Calculations on gaseous RhCl⁺ (quartet, cation of: rhodium monochloride) with B2GP-PLYP-D3(BJ)//ωB97X-D3(BJ) (remark: the doublet is spin-contaminated, so the true gap may differ much) yield a doublet-state electronic energy with respect to the quartet state of 0.43 eV.
Calculations on gaseous Co(MeCp)H (name: hydrido(methylcyclopentadienyl)cobalt) with PBE0-D3(BJ)//ωB97X-D3(BJ) (remark: the doublet is spin-contaminated, so the true gap may differ much) yield a doublet-state electronic energy with respect to the quartet state of 0.66 eV.
With ωB97M-V//ωB97X-D3(BJ), we obtain for gaseous MoCl3(NCMe)2 (name: bis(acetonitrile)trichloromolybdenum) a doublet-state electronic energy with respect to the quartet state of 0.16 eV.
With B2GP-PLYP-D3(BJ)//ωB97X-D3(BJ), we obtain for gaseous Co(NMe2)⁻ (quartet, anion of: (dimethylamido)cobalt) (remark: the doublet is spin-contaminated, so the true gap may differ much) a doublet-state electronic energy with respect to the quartet state of 0.10 eV.
With PBE0-D3(BJ)//ωB97X-D3(BJ), we obtain for gaseous Co(EtCp)H (name: (ethylcyclopentadienyl)hydridocobalt) (remark: the doublet is spin-contaminated, so the true gap may differ much) a doublet-state electronic energy with respect to the quartet state of 0.65 eV.
With ωB97M-V//ωB97X-D3(BJ), we obtain for gaseous TaClBr2⁻ (quartet, anion of: dibromochlorotantalum) a doublet-state electronic energy with respect to the quartet state of 0.21 eV.
Calculations on gaseous WFCl2 (name: dichlorofluorotungsten) with PBE0-D3(BJ)//ωB97X-D3(BJ) (remark: the doublet is spin-contaminated, so the true gap may differ much) yield a doublet-state electronic energy with respect to the quartet state of 0.43 eV.
Calculations on gaseous ZrCpBr⁻ (quartet, anion of: bromo(cyclopentadienyl)zirconium) with ωB97M-V//ωB97X-D3(BJ) (remark: the doublet is spin-contaminated, so the true gap may differ much; a ground state's spin is unsure) yield a doublet-state electronic energy with respect to the quartet state of -0.01 eV.
Calculations on gaseous Mo(iPrCp)2⁺ (quartet, cation of: bis(isopropylcyclopentadienyl)molybdenum) with B2GP-PLYP-D3(BJ)//ωB97X-D3(BJ) yield a doublet-state electronic energy with respect to the quartet state of 0.05 eV.
With B2GP-PLYP-D3(BJ)//ωB97X-D3(BJ), we obtain for gaseous NbCl2 (name: niobium dichloride) (remark: the doublet is spin-contaminated, so the true gap may differ much) a doublet-state electronic energy with respect to the quartet state of 0.56 eV.
Calculations on gaseous W(O)H (name: hydridooxotungsten) with B2GP-PLYP-D3(BJ)//ωB97X-D3(BJ) (remark: the doublet is spin-contaminated, so the true gap may differ much) yield a doublet-state electronic energy with respect to the quartet state of 0.28 eV.
Calculations on gaseous Ir(O)H⁺ (quartet, cation of: hydridooxoiridium) with B2GP-PLYP-D3(BJ)//ωB97X-D3(BJ) (remark: the doublet is spin-contaminated, so the true gap may differ much) yield a doublet-state electronic energy with respect to the quartet state of 0.46 eV.
With PBE0-D3(BJ)//ωB97X-D3(BJ), we obtain for gaseous Mo(acac)2⁺ (quartet, cation of: bis(acetylacetonato)molybdenum) a doublet-state electronic energy with respect to the quartet state of 0.56 eV.
Calculations on gaseous Hf(MeCp)2⁻ (quartet, anion of: bis(methylcyclopentadienyl)hafnium) with PBE0-D3(BJ)//ωB97X-D3(BJ) (remark: more diffuse functions might bind the anion more) yield a doublet-state electronic energy with respect to the quartet state of 0.21 eV.
With r2SCAN-D4//ωB97X-D3(BJ), we obtain for gaseous Ti(C5Me5) (name: (pentamethylcyclopentadienyl)titanium) (remark: the doublet is spin-contaminated, so the true gap may differ much; a ground state's spin is unsure) a doublet-state electronic energy with respect to the quartet state of 0.24 eV.
Calculations on gaseous Ta(NMe2)⁻ (quartet, anion of: (dimethylamido)tantalum) with r2SCAN-D4//ωB97X-D3(BJ) (remark: the doublet is spin-contaminated, so the true gap may differ much) yield a doublet-state electronic energy with respect to the quartet state of 0.34 eV.
Calculations on gaseous NbI3⁻ (quartet, anion of: niobium triiodide) with r2SCAN-D4//ωB97X-D3(BJ) (remark: the doublet is spin-contaminated, so the true gap may differ much) yield a doublet-state electronic energy with respect to the quartet state of 0.51 eV.
Calculations on gaseous IrF⁻ (quartet, anion of: iridium monofluoride) with ωB97M-V//ωB97X-D3(BJ) yield a doublet-state electronic energy with respect to the quartet state of 0.22 eV.
Calculations on gaseous Ru(NMe2)2⁻ (quartet, anion of: bis(dimethylamido)ruthenium) with B2GP-PLYP-D3(BJ)//ωB97X-D3(BJ) (remark: a ground state's spin is unsure) yield a doublet-state electronic energy with respect to the quartet state of -0.06 eV.
Calculations on gaseous MoOCl (name: chlorooxomolybdenum) with B2GP-PLYP-D3(BJ)//ωB97X-D3(BJ) (remark: the doublet is spin-contaminated, so the true gap may differ much) yield a doublet-state electronic energy with respect to the quartet state of 0.46 eV.
Calculations on gaseous TaH3⁻ (quartet, anion of: tantalum trihydride) with ωB97M-V//ωB97X-D3(BJ) (remark: the doublet is spin-contaminated, so the true gap may differ much) yield a doublet-state electronic energy with respect to the quartet state of 0.42 eV.
Calculations on gaseous Mo(OH)4⁻ (quartet, anion of: tetrahydroxomolybdenum) with B2GP-PLYP-D3(BJ)//ωB97X-D3(BJ) (remark: a ground state's spin is unsure) yield a doublet-state electronic energy with respect to the quartet state of 0.15 eV.
Calculations on gaseous PdO(OH) (name: hydroxooxopalladium) with ωB97M-V//ωB97X-D3(BJ) (remark: the doublet is spin-contaminated, so the true gap may differ much) yield a doublet-state electronic energy with respect to the quartet state of 0.29 eV.
Calculations on gaseous CoF(CO)3⁺ (quartet, cation of: tricarbonylfluorocobalt) with ωB97M-V//ωB97X-D3(BJ) (remark: a ground state's spin is unsure) yield a doublet-state electronic energy with respect to the quartet state of 0.28 eV.
Calculations on gaseous RuFCl2 (name: dichlorofluororuthenium) with B2GP-PLYP-D3(BJ)//ωB97X-D3(BJ) (remark: an electronic state is unsure) yield a doublet-state electronic energy with respect to the quartet state of 0.42 eV.
With B2GP-PLYP-D3(BJ)//ωB97X-D3(BJ), we obtain for gaseous RhOBr⁺ (quartet, cation of: bromooxorhodium) (remark: the doublet is spin-contaminated, so the true gap may differ much; a ground state's spin is unsure) a doublet-state electronic energy with respect to the quartet state of 0.15 eV.
With PBE0-D3(BJ)//ωB97X-D3(BJ), we obtain for gaseous Co(tBu-dad) (name: (1,4-di-tert-butyl-1,4-diazabutadiene)cobalt) (remark: the doublet is spin-contaminated, so the true gap may differ much; a ground state's spin is unsure) a doublet-state electronic energy with respect to the quartet state of 0.02 eV.
With PBE0-D3(BJ)//ωB97X-D3(BJ), we obtain for gaseous Mo(EtCp)H2 (name: (ethylcyclopentadienyl)dihydridomolybdenum) a doublet-state electronic energy with respect to the quartet state of 0.25 eV.
With ωB97M-V//ωB97X-D3(BJ), we obtain for gaseous ReO(NH2)⁺ (quartet, cation of: amidooxorhenium) a doublet-state electronic energy with respect to the quartet state of 0.36 eV.
Calculations on gaseous CoCp⁺ (quartet, cation of: (cyclopentadienyl)cobalt) with PBE0-D3(BJ)//ωB97X-D3(BJ) (remark: the doublet is spin-contaminated, so the true gap may differ much) yield a doublet-state electronic energy with respect to the quartet state of 0.54 eV.
With B2GP-PLYP-D3(BJ)//ωB97X-D3(BJ), we obtain for gaseous Ru(CO)⁺ (quartet, cation of: carbonylruthenium) (remark: the doublet is spin-contaminated, so the true gap may differ much) a doublet-state electronic energy with respect to the quartet state of 0.53 eV.
With r2SCAN-D4//ωB97X-D3(BJ), we obtain for gaseous RhF5⁺ (quartet, cation of: rhodium pentafluoride) a doublet-state electronic energy with respect to the quartet state of 0.61 eV.